Simulation summary

| crystal | symmetry | case | method | remark | electron affinity [eV] | measured |
|---|---|---|---|---|---|---|
| Ag2CdSiTe4 | I-42m | (112) surface, ending in Te over Ag2CdSi, from the bulk band edges | r²SCAN+rVV10 | - | 5.2 | - |
| C16H20CoN14S2 | P-1, #2 | (111) slab, terminated by S (out of HNS), with CH, HN (out of HNS) and CH2 beneath, from the bulk band edges | HSE06 hybrid DFT | - | 2.7 | - |
| Na6Be8O11 (sodium beryllium oxide) | P-1, #2 | (100) slab, terminated by 2 Be, with Be beneath, from the bulk band edges | r2SCAN meta-GGA | - | 0.9 | - |
| Nd3Au3Bi4 intermetallic | I-43d, #220 | (100) slab, terminated by half a plane of Nd2Au2, with 2 Bi beneath, from the bulk band edges | r²SCAN+rVV10 | 4f levels left out | 3.6 | - |
| FeSbO2F2 | C2/c | (11-1) surface, ending in F over Sb, from the bulk band edges | r²SCAN+U | - | 4.7 | - |
| BaMgCoF6 (barium magnesium cobalt fluoride) | C2/c, #15 | (112) slab, terminated by 4 F, with MgCo beneath, from the bulk band edges | HSE06 hybrid DFT | - | 1.7 | - |
| CuZn2IrO6 (copper zinc iridium oxide) | P2_1/c, #14 | (10-2) slab, terminated by half a plane of Cu, with O beneath, from the bulk band edges | HSE06 hybrid DFT | - | 5.4 | - |
| C5H10N7NaO2 | P-1 | (011) surface, ending in H (out of NaC3H2N) over H (out of CH2), H (out of HN), CO (out of CNO), N, H, N (out of CNO), N (out of HN), CH (out of CH2), NaC3HN (out of NaC3H2N) and HN, from the bulk band edges | HSE06 hybrid DFT | - | 1.3 | - |
| Sr3CuPtO6 (strontium copper platinum oxide) | C2/c, #15 | (001) slab, terminated by half a plane of O, with half a plane of Pt, O, half a plane of O and Sr beneath, from the bulk band edges | r2SCAN meta-GGA | - | 3.6 | - |
| Ba2La2CoTe2O12 | R-3, #148 | (01-12) slab, LaO-terminated, with O beneath, from the bulk band edges | r²SCAN+U | - | 1.8 | - |
| AgIn3As2S2 | P-4m2, #115 | (114) slab, AgIn3As2S2-terminated, with AgIn3As2S2 beneath, from the bulk band edges | HSE06 hybrid DFT | - | 4.9 | - |
| Sr2Ca2As2O | I4/mmm, #139 | (116) slab, terminated by half a plane of Sr2O, with As beneath, from the bulk band edges | HSE06 hybrid DFT | - | 2.1 | - |
| BZO | I4/mcm, #140 | (110) slab, BaO-terminated, with ZrO2 beneath, from the bulk band edges | r2SCAN meta-GGA | - | 0.2 | - |
| 57R-silicon carbide | - | (01-12) slab, terminated by C (out of Si4C4), with SiC (out of Si3C3), half a plane of Si4C4, half a plane of Si4C4, Si4C4, Si3C3 (out of Si4C4) and Si3C3 beneath, from the bulk band edges | HSE06 hybrid DFT | - | 3.5 | SiC (α (hexagonal), P63mc): electron affinity = 3.3 eV |
| strontium zinc oxide | Pnma, #62 | (102) slab, O-terminated, with ZnO, Zn and O beneath, from the bulk band edges | HSE06 hybrid DFT | - | 2.4 | - |
| Sr3Al3NbSi2O14 | P321 | (10-10) surface, ending in O over Sr, from the bulk band edges | HSE06 hybrid DFT | - | 2.2 | - |
| SI2O6 | C2/c | (001) surface, ending in O over 2 O, from the bulk band edges | r²SCAN+rVV10 | - | 5.2 | - |
| Ba3OS2 | P-3m1, #164 | (10-13) slab, terminated by half a plane of O, with Ba beneath, from the bulk band edges | HSE06 hybrid DFT | - | 1.3 | - |
| orthorhombic thallium(I) iodide | - | (001) slab, terminated by half a plane of TlI, with TlI beneath, from the bulk band edges | HSE06 hybrid DFT | - | 3.2 | TlI (Cmcm): electron affinity = 3 eV |
| KPr(SO4)2 | P-1 | (011) surface, ending in K over O, from the bulk band edges | HSE06 hybrid DFT | 4f levels left out | -0.2 | - |
| SrMnF6 (strontium manganese fluoride) | R-3m, #166 | (01-12) slab, F-terminated, with 2 F beneath, from the bulk band edges | HSE06 hybrid DFT | - | 5.4 | - |
| melilite-type Ba2FeGe2O7 | - | (110) slab, GeO-terminated, with 2 O beneath, from the bulk band edges | HSE06 hybrid DFT | - | 2.4 | - |
| tricalcium aluminate | I4/mmm, #139 | (103) slab, O-terminated, with Ca beneath, from the bulk band edges | r2SCAN meta-GGA | - | 2.2 | - |
| Ba3Hf2TiO9 | P-3m1 | (01-11) surface, ending in Ba3O3 over Hf2TiO6, from the bulk band edges | r2SCAN meta-GGA | - | 0.5 | - |